At the PBE level, rhombohedral ordered MnTe0.75Se0.25 [R-3m, no. 166] (under uniaxial strain of -0.75% in the [0001] direction) shows a net magnetization of 0.0 Bohr magnetons per atom.

At the WC level, layered lithium nickel oxide [R-3m, no. 166] ((0001)-plane biaxial strain: +1.2%) shows a net magnetization of 0.2 Bohr magnetons per atom.

At the WC level, orthorhombic Ni5Pt [Cmmm, no. 65] shows a net magnetization of 0.6 Bohr magnetons per atom.

According to PBEsol, monoclinic CoK2I4 [P2_1/m, no. 11] (+1.6% equibiaxial strain in (001), other strain components zero) has a net magnetization of 0.4 Bohr magnetons per atom.